When an O atom (bonded to 1 In and 2 Ga; to 1 In and 3 Ga without the defect; 2.02 Å from the defect) at an O vacancy (charge +2; the missing O was bonded to 1 In and 2 Ga; nearest metals Ga at 1.9 Å, In at 2.5 Å, Ga at 2.7 Å, In at 3.4 Å and Ga at 3.5 Å) in a-In-Ga-O (cation ratio In:Ga = 1:1) is calculated with HSE06 on r2SCAN geometries (remark: such values missed their lab check; a learned potential made the glass; includes a lasting rearrangement of the glass), the quadrupole coupling C_Q of ¹⁷O is 4.28 MHz.
We ran r2SCAN on an O atom (bonded to 1 In, 1 Ga and 2 Zn at 1.96 to 2.23 Å) in amorphous mixed oxide of indium, gallium and zinc in the atomic proportions 4:1:1 (undefected host, quenched structure no. 3) (remark: such values missed their lab check; a learned potential made the glass; the sign means little, as η is near 1) and found that its quadrupole coupling C_Q of ¹⁷O is -1.97 MHz and its field-gradient asymmetry η is 0.98.